Calculated properties

crystal	space group	theory	remark	formation energy referenced to the P42/mnm phases of MgC2 and BeC2 [meV per atom]
MgBe3C8	Immm, #71	HSE	doubtful: it includes the strain energy of another functional's geometry	64.21
MgBeC4	Cmmm	LDA	doubtful: the cell and its end members may not have kept one structure	7.895
Mg3BeC8	Immm, #71	HSE	doubtful: it includes the strain energy of another functional's geometry	72.86